r²SCAN+rVV10 predicts that tetragonal C3 Mo8 P1 [P422] (remark: doubtful: the cell and its end members may not have kept one structure) has an energy of mixing from Mo2P and Mo2C in the I4/mcm structure of 53.17 meV/atom.